Calculated properties

| formula | case | theory | shortest N–Ti bond length [angstrom] | N-Ti bond length (max) [angstrom] | N(surface)-Hf(adsorbate) bond distance [angstrom] |
|---|---|---|---|---|---|
| bare, unpassivated (100) TiN | surface N atom (bonded to 5 Ti, and to Hf of the adsorbate; 0.2 Å above the adsorbate-free surface's top heavy atom) beside intact adsorbed Hf(NEtMe)4, coverage 0.56 × 10¹⁴ cm⁻² | r2SCAN+rVV10 | 2.14 | 2.21 | 2.29 |